According to r2SCAN+rVV10, Pb2ScNbO6 (Pmm2) has a density of 7.837 g/cm³, a mean nearest-neighbour distance of 2.041 Å, an a of 4.014 Å, a b lattice parameter of 8.073 Å, a lattice constant c of 4.239 Å and a mean Sc-site bond distance (CN = 5) of 2.068 Å.